Calculations on the band of the bend of OH bonded to Si (mixed with the Si-O stretch of O bonded to Hf and Si; Si-O stretch of OH bonded to Si; the higher in wavenumber of 2 such; one mode per cell) at the reacting site after the step O-H* + (O)2Hf(C5H5)(NMe2)* → (O)3Hf(C5H5)* + HNMe2 (earlier: HfCp(NMe2)3 binds at O-H and loses NMe2 as HNMe2, then the grafted group loses NMe2 as HNMe2 to another O-H) on amorphous SiO2 with 4.1 OH/nm² (1.5 nm² cell) with rev-vdW-DF2 (remark: not checked against measurements; one small patch, and a learned potential made the glass; the product may have lower forms) yield a per-cell infrared absorption intensity for light polarized normal to the surface of 370 km/mol.

With DFT-PBEsol, we obtain for the band of the symmetric Si-Cl stretch of Cl bonded to Si (mixed with the Si-Si stretch of Si bonded to three Cl and Si; the higher in wavenumber of 2 such; one mode per cell) at the reacting site after the step SiCl4(g) → SiCl3* + Cl* (at two bonded surface atoms (bare Si and bare Si)) on Si(110) surface with all other sites capped by H (1.3 nm² cell) (remark: not checked against measurements; the product may have lower forms) a per-cell infrared absorption intensity for light polarized normal to the surface of 40 km/mol.

Calculations on the band of the skeletal bend at Mo bonded to Cl, two O and S (one mode per cell) at the reacting site after the step S-H* + MoO2Cl2 → S-MoO2Cl* + HCl on zinc-blende ZnS(110), with one H2S for each top Zn, a third of them split into SH and H (1.2 nm² cell) with DFT-PBEsol (remark: not checked against measurements; the product may have lower forms) yield a per-cell infrared absorption intensity for light polarized normal to the surface of 0.2 km/mol.

With r²SCAN+rVV10, we obtain for the band of the symmetric N-C stretch of CH3 bonded to N (the lower in wavenumber of 2 such; one mode per cell) at the reacting site after the step SiMe2(NMe2)2 → SiMe2(NMe2)* + NMe2* on bare α-Al2O3(0001) (1.4 nm² cell) (remark: not checked against measurements; other bonds also changed, which the equation doesn't show; the product may have lower forms) a per-cell infrared absorption intensity for light polarized normal to the surface of 28 km/mol.